Computed values

At the rev-vdW-DF2 level, RuO4 adsorbed on bare Ti(0001) (coverage 0.84 per nm², intact) (remark: the same calculation in r2SCAN+rVV10 missed its lab check; the program warned about an electronic state; partly dissociated, with a bond stretched by over 18%; at best metastable, as a reacted form is lower in r2SCAN+rVV10) shows an adsorption energy (negative if bound) of -11.43 eV. At the rev-vdW-DF2//r²SCAN+rVV10 level, HBr adsorbed on low-cristobalite SiO2(101) with a surface Cl density of 4.9 nm⁻² (adsorbed as the whole molecule, 0.61 per square nanometre) (remark: not checked against measurements) shows an adsorption energy (negative if bound) of -0.14 eV. According to RPBE-D3//r²SCAN+rVV10, TaCl5 on Si(111) terminated by one Cl atom per surface Si atom (adsorbed as the whole molecule, 0.87 per square nanometre) (remark: not checked against measurements) has an adsorption energy (negative if bound) of -0.33 eV. At the r²SCAN+rVV10//rev-vdW-DF2 level, CO adsorbed on O-precovered Mo(321) with 18.9 O atoms per nm² (1.11 nm² surface supercell) (remark: the same calculation in rev-vdW-DF2 missed its lab check on clean surfaces; the surface itself rearranges; the layer rearranges into a higher form than its reference, and a lower one may exist; an adsorbed state may be short-lived; the layer has a lower arrangement that the search missed; may include a further rebuilding of the surface) shows an adsorption energy (negative if bound) of -0.99 eV and a change in adsorption energy from the clean surface (positive if weaker) of 1.43 eV. At the optB88-vdW//rev-vdW-DF2 level, CF4 adsorbed on Pt(111) (remark: the same calculation in rev-vdW-DF2 missed its lab check) shows an adsorption energy (negative if bound) of -0.24 eV and a formation energy (against HF(g), CH4(g) and H2(g)) of 2.22 eV. According to RPBE-D3//r²SCAN+rVV10, CO2 adsorbed on bare InP(110) (coverage 0.68 per nm², intact) (remark: the same calculation in r2SCAN+rVV10 missed its lab check) has an adsorption energy (negative if bound) of -0.26 eV. According to r²SCAN+rVV10, SiMe3(NMe2) adsorbed on GaN(10-10), with one F on each top Ga and one H on each top N (coverage 1.01 per nm², intact) (remark: not checked against measurements) has an adsorption energy (negative if bound) of -0.73 eV. According to r²SCAN+rVV10//rev-vdW-DF2, Si2H6 on CH3O-covered, Si-terminated NbSi2(10-12) (CH3O coverage 7.8 nm⁻²) (1.53 nm² surface supercell) (remark: the same calculation in rev-vdW-DF2 missed its lab check on clean surfaces; the surface itself rearranges; an adsorbed state may be short-lived; it may split as it lands) has an adsorption energy (negative if bound) of -0.27 eV. At the HSE06-D3//r²SCAN+rVV10 level, atomic N adsorbed on amorphous Si3N4 with 4.3 F and 4.3 NH per nm² (surface coverage 0.86 /nm²) (remark: not checked against measurements; one small patch, and a learned potential made the glass; the surface is metastable, as it has a lower form; a bond of the surface opens) shows an adsorption energy (negative if bound) of -2.94 eV and an adsorption energy (against half a free N2 molecule) of 1.96 eV. According to optB88-vdW//rev-vdW-DF2, NH3 adsorbed on Al/Cu-terminated θ-CuAl2 (101) slab (remark: the same calculation in rev-vdW-DF2 missed its lab check) has an adsorption energy (negative if bound) of -0.84 eV. At the optB88-vdW//rev-vdW-DF2 level, SiH3Cl adsorbed on Si-terminated tetragonal WSi2(112) precovered with 16.9 F per nm² (1.24 nm² cell) (remark: the same calculation in rev-vdW-DF2 missed its lab check on clean surfaces; the surface itself rearranges; the layer has a lower arrangement that the search missed; may include a further rebuilding of the surface) shows an adsorption energy (negative if bound) of -0.37 eV and a change in adsorption energy from the clean surface (positive if weaker) of 0.02 eV. At the rev-vdW-DF2 level, Al(Me-amd)I2 adsorbed on Al-terminated NiAl(100) (Me-amd: N,N'-dimethylacetamidinate) (remark: this method missed its lab check; a bond is so stretched that an adsorbate may be little more than its pieces) shows an adsorption energy (negative if bound) of -3.68 eV and a formation energy (against Al(s), CH4(g), NH3(g), HI(g) and H2(g)) of -2.49 eV. At the r²SCAN+rVV10//rev-vdW-DF2 level, N2(ads) on CO-precovered Ru(0001) with a CO areal density of 9.8 × 10^14 cm⁻² (1.02 nm² surface supercell) (remark: the same calculation in rev-vdW-DF2 missed its lab check on clean surfaces) shows an adsorption energy (negative if bound) of -0.78 eV and a change in adsorption energy from the clean surface (positive if weaker) of 0.06 eV. At the r²SCAN+rVV10//rev-vdW-DF2 level, HI(ads) on (Al,Co)-terminated CoAl(110) with I preadsorbed at 3.3 nm⁻² (0.91 nm² surface supercell) (remark: the same calculation in rev-vdW-DF2 missed its lab check on clean surfaces; the slab's lower magnetic state isn't used) shows an adsorption energy (negative if bound) of -0.90 eV and a change in adsorption energy from the clean surface (positive if weaker) of -0.13 eV. At the RPBE-D3//r²SCAN+rVV10 level, GaMe3 adsorbed on bare GaSb(110) (coverage 0.63 per nm², intact) (remark: the same calculation in r2SCAN+rVV10 missed its lab check; at best metastable, as a reacted form is lower in r2SCAN+rVV10) shows an adsorption energy (negative if bound) of -0.63 eV. According to ωB97M-V//r²SCAN+rVV10, iPrOH adsorbed on bare bixbyite In2O3(111) (adsorbed as the whole molecule, 0.56 per square nanometre) has an adsorption energy (negative if bound) of -1.33 eV.